compound  symmetry  case  theory  remark  largest spin moment on one atom [μB]
ZrHf<sub>3</sub>O<sub>8</sub>  P2/m  neutral vacancy on the Hf sublattice (site 2 of 2), simulation box of 24 atoms  PBE  doubtful  0.624